First-principles data

With the study of adsorption in HSE06 (starting from r2SCAN's structures), we obtain for the (010) surface of Mg2WO5 (space group Cmcm) a HSE06 ΔE_ads(H) of -0.12 eV.
With the study of adsorption in HSE06 (starting from r2SCAN's structures), we obtain for a PtSmAs(10-14) slab (space group #194) a HSE06 ΔE_ads(H) of -0.95 eV, a HSE06 ΔE_ads(S) of -1.955 eV and a HSE06 adsorption energy difference ΔE_H* − ΔE_S* of 1.00 eV.
With the study of adsorption in HSE06 (starting from r2SCAN's structures), we obtain for a NiW3B3(113) slab (space group #63) a HSE06 ΔE_ads(H) of -0.925 eV.
With the study of adsorption in HSE06 (starting from r2SCAN+rVV10's structures), we obtain for an InMg2AgTe4(102) slab (space group #121) (remark: at this coverage) a HSE06 ΔE_ads(H) of 1.04 eV.
Calculations on a Rh3Mg(101) slab (space group #44) with the study of adsorption in HSE06 (starting from r2SCAN's structures) (remark: on one of two sides that nearly tie) yield a HSE06 ΔE_ads(H) of -0.793 eV.
Calculations on a GaSc3O6(111) slab (space group #206) with the study of adsorption in HSE06 (starting from r2SCAN's structures) yield a HSE06 ΔE_ads(H) of 0.75 eV.
With the study of adsorption in HSE06 (starting from r2SCAN's structures), we obtain for a SnIn5Sb3Te(03-1) slab (space group #1) (remark: on one of two sides that nearly tie) a HSE06 ΔE_ads(H) of 0.42 eV.
Calculations on a Hf4BN2(31-1) slab (space group #12) with the study of adsorption in HSE06 (starting from r2SCAN's structures) yield a HSE06 ΔE_ads(H) of -0.84 eV.
With the study of adsorption in HSE06 (starting from r2SCAN's structures), we obtain for an InZr4N2(130) slab (space group #63) a HSE06 ΔE_ads(H) of -1.41 eV, a HSE06 ΔE_ads(N) of -2.44 eV and a HSE06 adsorption energy difference ΔE_H* − ΔE_N* of 1.04 eV.
With the study of adsorption in HSE06 (starting from r2SCAN's structures), we obtain for a cubic NbBaO3(100) slab (slab: large) (remark: on one of two sides that nearly tie) a HSE06 ΔE_ads(H) of -0.406 eV.
With the study of adsorption in HSE06 (starting from r2SCAN's structures), we obtain for an InZr2C MAX phase(0001) slab a HSE06 ΔE_ads(H) of -1.598 eV.
With the study of adsorption in HSE06 (starting from r2SCAN's structures), we obtain for a thortveitite-type Ca2As2O7(110) slab a HSE06 ΔE_ads(H) of 0.80 eV.